- monoclinic Zn7HgS6Se2 (Cm, No. 8): DFT-PBE lattice constant a 26.73 Å, lattice constant b 3.935 Å, lattice constant c 6.850 Å